Computed values

Formula	Method	Remark	log10(k$_∞$/cm³ molecule⁻¹ s⁻¹) at 100 °C	log10(k$_∞$/cm³ molecule⁻¹ s⁻¹) at 200 °C	log10(k$_∞$/cm³ molecule⁻¹ s⁻¹) at 300 °C	log10(k$_∞$/cm³ molecule⁻¹ s⁻¹) at 400 °C
protonolysis reaction GeH(OH)$_3$(g) + H$_2$O(g) → Ge(OH)$_4$(g) + H$_2$(g)	transition-state theory with Eckart tunneling on r2SCAN-D4//ωB97X-D3(BJ)	the same calculation in ωB97M-V missed its lab check on rates	-32.0	-28.4	-26.0	-24.2
the gas-phase ligand exchange MoBr4 + SiH2I2 → MoBr3I + SiH2BrI	transition-state theory with Eckart tunneling on r2SCAN-D4//ωB97X-D3(BJ)	not checked against measurements	-25.1	-23.0	-21.6	-20.5
protolysis reaction RhCl₃(g) + (CH₃)₂NNH₂(g) → Rh(CH₃N(CH₃)NH)Cl₂(g) + HCl(g)	transition-state theory with Eckart tunneling on PW6B95-D3(BJ)//ωB97X-D3(BJ)	the same calculation in ωB97M-V missed its lab check on rates; in ωB97M-V at 300 °C it's limited by collisions, so only an upper bound; a ground state's spin is unsure; overstated, as the saddle lies below the reactants	-9.5	-9.4	-9.4	-9.4
the gas-phase oxidative addition Rh(C2H4)Cp + SiHCl3 → RhH(SiCl3)(C2H4)Cp	transition-state theory with Eckart tunneling on PBE0-D3(BJ)//ωB97X-D3(BJ)	the same calculation in ωB97M-V missed its lab check on rates; overstated, as the saddle lies below the reactants; may be far slower at low pressure	-11.8	-12.6	-13.1	-13.4